Calculated properties

Pt(111), with a quarter layer of O in fcc hollows (2×2), surface Pt atom (bonded to 9 Pt, and to C of the adsorbate; 1.0 Å below the adsorbate-free surface's top heavy atom; one of 2 alike) beside the adsorbed product of the step Ru(dmbd)(CO)3 → Ru(dmbd)(CO)2* + CO* (dmbd = 2,3-dimethylbutadiene), coverage 0.94 per nm² | r2SCAN+rVV10 (remark: the program warned about the relaxation's electronic state; the product may have lower forms) | shortest bond length Pt-Pt: 2.77 Å | longest bond length Pt-Pt: 2.92 Å | bond length Pt-C (to the adsorbate): 2.03 Å